{"formula": "the gas-phase dissociative electron attachment e⁻ + CH2=CHCN → CHCHCN + H⁻", "case": "parent molecule: acrylonitrile", "xc": "CCSD(T)//ωB97X-D3(BJ)", "remark": "not checked against measurements", "reaction threshold energy from thermochemistry at 0 K [eV]": 4.11}